* copper in No. 225, substitutional-interstitial Ag-O pair (Ag on the Cu site), 108-site supercell, pair separation 3.01 Å, 3 common host neighbors, O coordinated by 6 Cu: r²SCAN (remark: not checked against measurements) pair binding energy (positive when binding is favorable) 0.132 eV
* Sb adatom on a free-standing 1T-HfS2 monolayer with a nearest-neighbour S divacancy across the layer, one vacancy in the top and one in the bottom face: RPBE on r2SCAN+rVV10 geometries (remark: the same calculation in r2SCAN+rVV10 missed its lab check; may not be converged) binding strength at the deepest site, measured from the isolated atom (positive if bound) 3.28 eV, saddle-point energy for permeation relative to the free atom -1.05 eV, relative energy of the deepest site (zero: adatom on pristine sheet) -3.21 eV, energy change from an adatom on the pristine sheet to the transition state for crossing the sheet -0.97 eV
* aluminum in No. 225, substitutional-interstitial W-O pair (W on the Al site), 4.31 Å pair in a 108-site cell, 1 host atom common to both first shells, O–Al coordination number 4: r²SCAN (remark: not checked against measurements; may not be converged with the k-mesh) pair binding energy (positive when binding is favorable) 0.048 eV
* single V atom on S-deficient freestanding monolayer 1H-WS2, one S atom removed from the top surface: HSE06+rVV10 on r2SCAN+rVV10 geometries (remark: the same calculation in r2SCAN+rVV10 missed its lab check) binding strength at the deepest site, measured from the isolated atom (positive if bound) 3.64 eV, saddle-point energy for permeation relative to the free atom 1.05 eV, relative energy of the deepest site (zero: adatom on pristine sheet) -2.12 eV, energy change from an adatom on the pristine sheet to the transition state for crossing the sheet 2.57 eV
* isolated Li atom on a suspended pristine 1T-SnS2 monolayer: rev-vdW-DF2 on r2SCAN+rVV10 geometries (remark: the same calculation in r2SCAN+rVV10 missed its lab check) binding strength at the deepest site, measured from the isolated atom (positive if bound) 2.82 eV, saddle-point energy for permeation relative to the free atom -0.11 eV
* one Au atom on suspended single-layer 1H-MoS2 with a vacancy cluster of one Mo plus three nearest-neighbour S atoms, cut from the top face: rev-vdW-DF2 on r2SCAN+rVV10 geometries (remark: the same calculation in r2SCAN+rVV10 missed its lab check) binding strength at the deepest site, measured from the isolated atom (positive if bound) 3.19 eV, saddle-point energy for permeation relative to the free atom -2.50 eV, relative energy of the deepest site (zero: adatom on pristine sheet) -2.29 eV, energy change from an adatom on the pristine sheet to the transition state for crossing the sheet -1.60 eV
* one Ti atom on a free-standing trigonal-prismatic (1H) MoS2 monolayer missing one S atom from its upper face: RPBE on r2SCAN+rVV10 geometries (remark: the same calculation in r2SCAN+rVV10 missed its lab check) binding strength at the deepest site, measured from the isolated atom (positive if bound) 4.80 eV, relative energy of the deepest site (zero: adatom on pristine sheet) -2.72 eV
* one Ni atom on free-standing monolayer 1H-MoS2 with a vacancy of one Mo and three of its S neighbours (cut from the upper face): r2SCAN+rVV10 (remark: this method missed its lab check) binding strength at the deepest site, measured from the isolated atom (positive if bound) 5.43 eV, most favorable site energy measured from bulk nickel -0.58 eV, relative energy of the deepest site (zero: adatom on pristine sheet) -2.15 eV
* one Sb atom on free-standing monolayer 1H-MoS2 with two neighbouring S vacancies in the upper face: rev-vdW-DF2 on r2SCAN+rVV10 geometries (remark: the same calculation in r2SCAN+rVV10 missed its lab check) binding strength at the deepest site, measured from the isolated atom (positive if bound) 3.38 eV, saddle-point energy for permeation relative to the free atom 2.91 eV, relative energy of the deepest site (zero: adatom on pristine sheet) -2.89 eV, energy change from an adatom on the pristine sheet to the transition state for crossing the sheet 3.40 eV
* one W atom on free-standing monolayer 1H-WSe2 with two neighbouring empty Se columns: HSE06+rVV10 on r2SCAN+rVV10 geometries (remark: the same calculation in r2SCAN+rVV10 missed its lab check) binding strength at the deepest site, measured from the isolated atom (positive if bound) 6.41 eV, saddle-point energy for permeation relative to the free atom -5.34 eV, relative energy of the deepest site (zero: adatom on pristine sheet) -5.24 eV, energy change from an adatom on the pristine sheet to the transition state for crossing the sheet -4.17 eV
* one K atom on free-standing monolayer 1H-WSe2 with two Se vacancies, one in each face and as close as they can be: rev-vdW-DF2 on r2SCAN+rVV10 geometries (remark: the same calculation in r2SCAN+rVV10 missed its lab check) binding strength at the deepest site, measured from the isolated atom (positive if bound) 2.06 eV, relative energy of the deepest site (zero: adatom on pristine sheet) -1.17 eV
* isolated Ga atom on a suspended pristine 1T-HfS2 monolayer: rev-vdW-DF2 on r2SCAN+rVV10 geometries (remark: the same calculation in r2SCAN+rVV10 missed its lab check) binding strength at the deepest site, measured from the isolated atom (positive if bound) 2.31 eV
* Sn (single atom) / free-standing pristine 1L 1H-MoSe2: RPBE on r2SCAN+rVV10 geometries (remark: the same calculation in r2SCAN+rVV10 missed its lab check) binding strength at the deepest site, measured from the isolated atom (positive if bound) 0.58 eV, saddle-point energy for permeation relative to the free atom 4.03 eV
* Ga adatom on free-standing graphene with a divacancy having 4 edge C atoms substituted by O: HSE06+rVV10 on r2SCAN+rVV10 geometries (remark: the same calculation in r2SCAN+rVV10 missed its lab check) binding strength at the deepest site, measured from the isolated atom (positive if bound) 1.21 eV, saddle-point energy for permeation relative to the free atom 0.61 eV, relative energy of the deepest site (zero: adatom on pristine sheet) -0.21 eV, energy change from an adatom on the pristine sheet to the transition state for crossing the sheet 1.61 eV
* single Ag atom on unsupported pristine trigonal-prismatic (1H) monolayer MoS2 at 6% equibiaxial tensile strain: rev-vdW-DF2 on r2SCAN+rVV10 geometries (remark: the same calculation in r2SCAN+rVV10 missed its lab check) binding strength at the deepest site, measured from the isolated atom (positive if bound) 0.99 eV, saddle-point energy for permeation relative to the free atom 1.47 eV
* one Hf atom on free-standing monolayer 1H-MoS2 with a vacancy of one Mo and all its six S neighbours: rev-vdW-DF2 on r2SCAN+rVV10 geometries (remark: the same calculation in r2SCAN+rVV10 missed its lab check; the empty opening is metastable) binding strength at the deepest site, measured from the isolated atom (positive if bound) 8.88 eV, relative energy of the deepest site (zero: adatom on pristine sheet) -6.26 eV
* iridium in No. 225, pair of oxygen atoms substituting for iridium in off-center positions, 108-site supercell, 2.41 Å apart, on lattice sites 2.72 Å apart, sharing no host neighbours, one O beside 2 Ir, one O beside 3 Ir: PBEsol on rescaled r2SCAN geometries (remark: the same calculation in r2SCAN missed its lab check on indium's pairs in Cu and Ag; may include binding to the vacancy beside O; the interaction reaches far, so further shells and periodic images may matter) pair binding energy (positive when binding is favorable) 0.670 eV
* one Li atom on free-standing monolayer 1H-MoS2 with two neighbouring S vacancies in the upper face: r2SCAN+rVV10 (remark: this method missed its lab check) binding strength at the deepest site, measured from the isolated atom (positive if bound) 2.80 eV, saddle-point energy for permeation relative to the free atom 1.80 eV, most favorable site energy measured from bulk lithium -1.18 eV, formation energy of the pass-through transition state, referenced to bulk Li 3.42 eV, relative energy of the deepest site (zero: adatom on pristine sheet) -0.90 eV, energy change from an adatom on the pristine sheet to the transition state for crossing the sheet 3.71 eV
* one sodium atom on free-standing monolayer 1H-MoSe2 with oxygen in place of one selenium of the upper face: RPBE on r2SCAN+rVV10 geometries (remark: the same calculation in r2SCAN+rVV10 missed its lab check) binding strength at the deepest site, measured from the isolated atom (positive if bound) 1.00 eV, saddle-point energy for permeation relative to the free atom 4.34 eV, relative energy of the deepest site (zero: adatom on pristine sheet) -0.46 eV, energy change from an adatom on the pristine sheet to the transition state for crossing the sheet 4.89 eV
* single Mg atom on a pristine 2D GaS sheet, one monolayer thick and freestanding: r2SCAN+rVV10 (remark: this method missed its lab check) binding strength at the deepest site, measured from the isolated atom (positive if bound) 0.13 eV, saddle-point energy for permeation relative to the free atom 1.56 eV, most favorable site energy measured from bulk magnesium 1.68 eV, formation energy of the pass-through transition state, referenced to bulk Mg 3.38 eV
* V adatom on free-standing graphene with a divacancy having 4 edge C atoms substituted by N: rev-vdW-DF2 on r2SCAN+rVV10 geometries (remark: the same calculation in r2SCAN+rVV10 missed its lab check) binding strength at the deepest site, measured from the isolated atom (positive if bound) 7.90 eV, saddle-point energy for permeation relative to the free atom -7.71 eV, relative energy of the deepest site (zero: adatom on pristine sheet) -6.63 eV, energy change from an adatom on the pristine sheet to the transition state for crossing the sheet -6.44 eV
* one Zr atom on free-standing pristine monolayer 1H-WS2: RPBE on r2SCAN+rVV10 geometries (remark: the same calculation in r2SCAN+rVV10 missed its lab check) binding strength at the deepest site, measured from the isolated atom (positive if bound) 1.76 eV, saddle-point energy for permeation relative to the free atom 2.16 eV
* Sb single atom on free-standing graphene with a V_C defect whose 3 nearest-neighbour atoms are substituted by N: rev-vdW-DF2 on r2SCAN+rVV10 geometries (remark: the same calculation in r2SCAN+rVV10 missed its lab check) binding strength at the deepest site, measured from the isolated atom (positive if bound) 2.61 eV, saddle-point energy for permeation relative to the free atom 1.92 eV, relative energy of the deepest site (zero: adatom on pristine sheet) -2.43 eV, energy change from an adatom on the pristine sheet to the transition state for crossing the sheet 2.10 eV
* lone Cu atom on free-standing graphene with a single C vacancy, strained by +6% biaxially: rev-vdW-DF2 on r2SCAN+rVV10 geometries (remark: the same calculation in r2SCAN+rVV10 missed its lab check) binding strength at the deepest site, measured from the isolated atom (positive if bound) 5.15 eV, saddle-point energy for permeation relative to the free atom -4.92 eV, relative energy of the deepest site (zero: adatom on pristine sheet) -4.52 eV, energy change from an adatom on the pristine sheet to the transition state for crossing the sheet -4.29 eV
* one Na atom on free-standing graphene with a divacancy whose 4 rim atoms are replaced by O: HSE06+rVV10 on r2SCAN+rVV10 geometries (remark: the same calculation in r2SCAN+rVV10 missed its lab check) binding strength at the deepest site, measured from the isolated atom (positive if bound) 1.71 eV, saddle-point energy for permeation relative to the free atom -0.76 eV, relative energy of the deepest site (zero: adatom on pristine sheet) -0.91 eV, energy change from an adatom on the pristine sheet to the transition state for crossing the sheet 0.04 eV
* one palladium atom on free-standing monolayer 1H-WSe2 with oxygen in place of one selenium of the upper face: HSE06+rVV10 on r2SCAN+rVV10 geometries (remark: the same calculation in r2SCAN+rVV10 missed its lab check) binding strength at the deepest site, measured from the isolated atom (positive if bound) 1.88 eV, saddle-point energy for permeation relative to the free atom 1.77 eV, relative energy of the deepest site (zero: adatom on pristine sheet) 0.01 eV, energy change from an adatom on the pristine sheet to the transition state for crossing the sheet 3.66 eV
* single Fe atom on a pristine 2D GaSe sheet, one monolayer thick and freestanding: RPBE on r2SCAN+rVV10 geometries (remark: the same calculation in r2SCAN+rVV10 missed its lab check) binding strength at the deepest site, measured from the isolated atom (positive if bound) 2.50 eV, saddle-point energy for permeation relative to the free atom -0.29 eV
* Co (single atom) / free-standing pristine 1L 1H-MoSe2: rev-vdW-DF2 on r2SCAN+rVV10 geometries (remark: the same calculation in r2SCAN+rVV10 missed its lab check) binding strength at the deepest site, measured from the isolated atom (positive if bound) 2.33 eV, saddle-point energy for permeation relative to the free atom -1.48 eV
* one lithium atom on free-standing monolayer 1H-WS2 with oxygen in place of one sulfur of the upper face: r2SCAN+rVV10 (remark: this method missed its lab check) binding strength at the deepest site, measured from the isolated atom (positive if bound) 1.84 eV, saddle-point energy for permeation relative to the free atom 3.56 eV, most favorable site energy measured from bulk lithium -0.22 eV, formation energy of the pass-through transition state, referenced to bulk Li 5.18 eV, relative energy of the deepest site (zero: adatom on pristine sheet) -0.39 eV, energy change from an adatom on the pristine sheet to the transition state for crossing the sheet 5.01 eV
* one ruthenium atom on free-standing monolayer 1H-MoTe2 with oxygen in place of one tellurium of the upper face: HSE06+rVV10 on r2SCAN+rVV10 geometries (remark: the same calculation in r2SCAN+rVV10 missed its lab check) binding strength at the deepest site, measured from the isolated atom (positive if bound) 4.12 eV, saddle-point energy for permeation relative to the free atom -2.09 eV, relative energy of the deepest site (zero: adatom on pristine sheet) -1.66 eV, energy change from an adatom on the pristine sheet to the transition state for crossing the sheet 0.37 eV
* one Sc atom on free-standing monolayer 1H-MoSe2 with one Mo vacancy: HSE06+rVV10 on r2SCAN+rVV10 geometries (remark: the same calculation in r2SCAN+rVV10 missed its lab check) binding strength at the deepest site, measured from the isolated atom (positive if bound) 10.74 eV, relative energy of the deepest site (zero: adatom on pristine sheet) -9.13 eV
* Zn/1H-MoSe2 free-standing monolayer with a four-Se vacancy cluster made of two adjacent empty columns (one Zn atom): r2SCAN+rVV10 (remark: this method missed its lab check) binding strength at the deepest site, measured from the isolated atom (positive if bound) 1.82 eV, saddle-point energy for permeation relative to the free atom -1.40 eV, most favorable site energy measured from bulk zinc -0.13 eV, formation energy of the pass-through transition state, referenced to bulk Zn 0.29 eV, relative energy of the deepest site (zero: adatom on pristine sheet) -1.62 eV, energy change from an adatom on the pristine sheet to the transition state for crossing the sheet -1.20 eV